Simulation summary

With PET-MAD-S 1.6+D3(BJ) (machine-learned potential), we obtain for monoclinic Ca6S5 (C2/m) a GH of 37.09 GPa, an E_VRH of 90.36 GPa, a ν_VRH of 0.218, an aggregate compressional wave velocity VP of 6.449 km/s, a S-wave velocity of the polycrystalline material of 3.872 km/s and an elastic-constant Debye temperature TD of 439.3 K. Calculations on TaRu2Si (P4/mmm) with PET-MAD-S 1.6 (machine-learned potential) yield a GH of 91.63 GPa, an E_VRH of 241.4 GPa, an elastic stiffness constant C11 of 354.4 GPa, an elastic stiffness constant C12 of 122.7 GPa, an elastic stiffness constant C13 of 162.4 GPa and an elastic stiffness constant C33 of 384.2 GPa. With PET-OMat-S (machine-learned potential), we obtain for MgPt4PdSb (P4/mmm) a GH of 61.95 GPa, an E_VRH of 164.4 GPa, an elastic stiffness constant C11 of 217.9 GPa, an elastic stiffness constant C12 of 132.5 GPa, an elastic stiffness constant C13 of 124.7 GPa and an elastic stiffness constant C33 of 227.3 GPa. Calculations on hexagonal GaCuZr (P-6m2) with SevenNet-0 (machine-learned potential) (remark: doubtful: it relaxed to a cell whose proportions differ from the given one's by over 8%) yield a GH of 36.22 GPa, an E_VRH of 98.95 GPa, an elastic stiffness constant C11 of 198.9 GPa, an elastic stiffness constant C12 of 109.7 GPa, an elastic stiffness constant C13 of 108.2 GPa and an elastic stiffness constant C33 of 117.7 GPa. With PET-OMat-S (machine-learned potential), we obtain for orthorhombic BeSrBaAs2 (Cmc21) a GH of 23.87 GPa, an E_VRH of 58.99 GPa, a ν_VRH of 0.236, an aggregate compressional wave velocity VP of 3.986 km/s, a S-wave velocity of the polycrystalline material of 2.344 km/s and an elastic-constant Debye temperature TD of 250.8 K. Calculations on tetragonal InHg2AgTe4 (I-42m) with PET-OMAD-S (machine-learned potential) yield a GH of 12.28 GPa, an E_VRH of 33.51 GPa, an elastic stiffness constant C11 of 50.10 GPa, an elastic stiffness constant C12 of 36.64 GPa, an elastic stiffness constant C13 of 36.48 GPa and an elastic stiffness constant C33 of 50.08 GPa. With PET-OMAD-S (machine-learned potential), we obtain for BaSrSn (F-43m) a GH of 12.40 GPa, an E_VRH of 31.88 GPa, an elastic stiffness constant C11 of 46.63 GPa, an elastic stiffness constant C12 of 13.86 GPa, an elastic stiffness constant C44 of 10.28 GPa and a ν_VRH of 0.286. With SevenNet-l3i5 (machine-learned potential), we obtain for kesterite CZGeSe a GH of 20.85 GPa, an E_VRH of 55.94 GPa, an elastic stiffness constant C11 of 76.65 GPa, an elastic stiffness constant C12 of 50.17 GPa, an elastic stiffness constant C13 of 50.12 GPa and an elastic stiffness constant C33 of 76.42 GPa.